DFT results

strontium hafnium sulfide SrHf3S6 (space group C2/m) by r2SCAN+rVV10 -> total magnetic moment per atom 0.00 μB/atom
AgAuHg intermetallic (space group I4mm) by r2SCAN+rVV10 -> total magnetic moment per atom 0.00 μB/atom
PtAu2Al6 intermetallic (space group P-3m1) by r2SCAN -> total magnetic moment per atom 0.00 μB/atom
scandium tungsten oxide Sc2W3O12 (space group P2_13) by r2SCAN -> total magnetic moment per atom 0.00 μB/atom
MgI (space group P63/mmc) by r2SCAN+rVV10 -> total magnetic moment per atom 0.00 μB/atom
CsBi(CO3)2 (space group P-1) by rev-vdW-DF2 -> total magnetic moment per atom 0.00 μB/atom
AgAuAs2Te2 (space group Cc) by r2SCAN+rVV10 -> total magnetic moment per atom 0.00 μB/atom
Ba2PdF6 (space group Cmce) by r2SCAN+rVV10 -> total magnetic moment per atom 0.00 μB/atom
Li2MgHgP2 (space group I-42d) by r2SCAN -> total magnetic moment per atom 0.00 μB/atom
LaSc(BO3)2 (space group R-3) by HSE06 -> total magnetic moment per atom 0.00 μB/atom
manganese iron arsenide Mn3FeAs4 (space group P-3m1) by r2SCAN -> total magnetic moment per atom 1.74 μB/atom
OsSi2 (space group P4/mmm) by r2SCAN+rVV10 -> total magnetic moment per atom 0.00 μB/atom